Task: estimate the r²SCAN result for interstitial H near the SiO2/Si0.75Ge0.25(001) interface, with the Si0.75Ge0.25 strained to Si (5.6 Å into the amorphous SiO2 from interface 1, bonded to 1 O at charge +1, bonded to 1 Si at charge -1) (remark: one site in one model; one charge is only metastable; its depth differs with its charge; the same calculation in HSE06 missed its lab check).
Answer: (0/-1) charge transition level above the VBM of Si0.75Ge0.25 -0.22 eV